DFT results

Q: What does HSE give for (NO)_Te in free-standing monolayer 2H-MoTe$_{2}$ (remark: not checked against measurements)?
A: The formation energy when neutral (from N2 gas, O2 gas and solid Te) is 0.84 eV.

Task: estimate the r2SCAN+rVV10//rev-vdW-DF2 result for O adlayer on the Co(0001) surface (periodic surface cell of 0.85 square nanometres) (remark: not checked against measurements; its magnetic state may differ from rev-vdW-DF2's).
Answer: average formation energy per adsorbate at a coverage of 16.5 nm⁻², relative to gas-phase O$_{2}$ -1.93 eV

Q: What does r²SCAN give for an O atom (neighbours Ga at 1.82 Å (which has 4 O), Zn at 1.94 Å (4 O), In at 2.13 Å (4 O); 2.93 Å from the defect) at an O vacancy holding one H (charge -1; as H on metal; the missing O was bonded to 1 In and 2 Ga; nearest metals Ga at 1.6 Å, In at 2.1 Å, Ga at 2.5 Å, Zn at 3.4 Å and In at 3.5 Å) in amorphous InGaZnO4 of low density (5.53 g/cm³) (remark: not checked against measurements; a learned potential made the glass; metals trap two of the electrons, and in HSE06 such forms are almost never as stable as charge +1; includes a lasting rearrangement of the glass; without the cell's charged background, about 0.2 eV higher per unit of positive charge; with the core hole its sign may differ)?
A: The initial-state O 1s core-level binding energy shift relative to the O average in the defect-free film is -0.02 eV and the change in the atom's initial-state O 1s binding energy on introducing the defect is -1.17 eV.

Task: estimate the r2SCAN+rVV10 result for GeCl$_{4}$/C54-TiSi$_{2}$(001), clean surface (coverage 0.64 per nm², reacted: split into Ge (on Si) and 4 × Cl (on Ti), 4 Ge-Cl bonds opened) (remark: the thin slab distorts; the surface is metastable, as it has a lower form).
Answer: shortest adsorbate–surface Ge–Si distance 2.48 Å and shortest adsorbate–surface Cl–Ti distance 2.25 Å